Computed values

Compound; Space group; System; Functional; IP [eV]
monoclinic ordered Ge0.5Si0.5O2(010) slab; Pc, #7; 21.4 Å thick layer; WC; 7.9
Rb2KScH6; Fm-3m; (110) surface, 13.0 Å film; GGA-PBE; 4.6